First-principles data

Task: estimate the GGA-PBEsol result for the (11-20) surface of Hg5Se2Te3 (R3m) (4.5 Å film).
Answer: mean NN distance 2.655 Å, film thickness (nucleus to nucleus) 2.965 Å and shortest interatomic distance d_min 2.578 Å

Q: What does GGA-PBEsol give for a slab cut parallel to the (10-10) plane of AlAs (about 14 Å thick, with N for the outermost As)?
A: The mean NN distance is 2.254 Å, the separation of the outermost nuclei along the surface normal is 9.961 Å and the first-neighbor distance from a substitutional site to the film's host atoms is 1.815 Å.

Q: What does GGA-PBE give for the (1 0 0) face of ordered Mg0.2Cd0.8S0.8Te0.2 (I-4m2) (4.3 Å film)?
A: The mean NN distance is 2.486 Å, the film thickness (nucleus to nucleus) is 4.173 Å and the shortest interatomic distance d_min is 2.376 Å.

Task: estimate the LDA result for the (11-20) face of ZrMoCN (P3m1) (9.0 Å film).
Answer: mean NN distance 2.096 Å, film thickness (nucleus to nucleus) 7.691 Å and shortest interatomic distance d_min 1.979 Å